First-principles data

Crystal	Space group	System	Method	Remark	Result
AgAl7Ca2	P-4m2	Cu_{Ag}, on 1 of 4 sublattice sites	PBEsol	-	D(E) averaged from about 0.4 eV below to about 0.4 eV above EF 0.270 states/eV per atom
Se5SnTe5Zr4	P3m1	neutral Sn_{Te} (site 4 of 5), simulation box of 45 atoms	LDA	-	D(E) averaged from about 0.4 eV below to about 0.4 eV above EF 0.394 states/eV per atom
HfZrPd4In2	P-6m2	neutral In-on-Pd antisite (next to 3 Hf, 3 In, 4 Pd and 1 Zr), 32-atom cell	r2SCAN	-	D(E) averaged from about 0.4 eV below to about 0.4 eV above EF 0.500 states/eV per atom
Co2Hf3Ge4	C2/m	Si substituting for Ge (3-fold site), 1 in 16	HSE06	doubtful: the cells may be in different spin or electronic states, so their differences needn't come from the stated change	D(E) averaged from about 0.4 eV below to about 0.4 eV above EF 0.278 states/eV per atom; total spin moment per cell 8.136 Bohr magnetons